First-principles data

| crystal | space group | case | functional | remark | result |
|---|---|---|---|---|---|
| O2 Si1 | P4₁2₁2, #92 | (101) cleavage, α-cristobalite structure | r2SCAN meta-GGA | this method missed its lab check; may depend on the slab's thickness; the slab may have begun to change phase, so it may depend on the thickness; the clean faces are a reconstruction, which may need heat to form; leaves out plastic flow and lattice trapping | ideally brittle (Griffith) mode I toughness, minimised over crack front orientation 0.337 MPa m^0.5; maximum Griffith mode-I fracture toughness over crack-front directions 0.387 MPa m^0.5 |
| B2 Zr1 | P6/mmm, #191 | (11-20) cleavage, AlB₂-type | r2SCAN meta-GGA | this method missed its lab check; leaves out plastic flow and lattice trapping | ideally brittle (Griffith) mode I toughness, minimised over crack front orientation 1.92 MPa m^0.5; maximum Griffith mode-I fracture toughness over crack-front directions 1.95 MPa m^0.5 |
| Si2 Zr1 | Cmcm, #63 | (100) cleavage, C49 phase, c < a < b setting | r2SCAN meta-GGA | this method missed its lab check; r2SCAN probably overstates the clean faces' magnetism; leaves out plastic flow and lattice trapping | ideally brittle (Griffith) mode I toughness, minimised over crack front orientation 0.94 MPa m^0.5; maximum Griffith mode-I fracture toughness over crack-front directions 0.98 MPa m^0.5 |
| Au1 Sn1 | P6₃/mmc, #194 | (10-10) cleavage, NiAs-type | r2SCAN meta-GGA | this method missed its lab check; leaves out plastic flow and lattice trapping | ideally brittle (Griffith) mode I toughness, minimised over crack front orientation 0.259 MPa m^0.5; maximum Griffith mode-I fracture toughness over crack-front directions 0.321 MPa m^0.5 |
| O2 Ti1 | I4₁/amd, #141 | (001) cleavage, anatase structure | r2SCAN meta-GGA | this method missed its lab check; leaves out plastic flow and lattice trapping | Griffith fracture toughness K_Ic 0.60 MPa m^0.5 |